Simulation summary

LaPdMnGe2 (I-4m2), (100) surface, 4.2 Å film
functional: LDA+SOC
remark: doubtful: it includes the strain energy of another functional's geometry
surface energy: 1.54 J/m²

La2NSeF(110) (C2/m), t_film = 3.8 Å
functional: LDA
remark: doubtful: it includes the strain energy of another functional's geometry
surface energy: 1.02 J/m²

Mg2CdSe3 (Cc), As atom occupying a Se lattice site (site 2 of 3), sublattice concentration 1/18
functional: r2SCAN
net spin moment of the cell: 1 μB
largest spin moment on one atom: 0.421 μB

K2Cr2O7 (C2/c), neutral O vacancy (site 4 of 4), 44-atom cell, from the pure elements
functional: PBEsol
remark: doubtful: the cell isn't fully relaxed
formation energy: 3.51 eV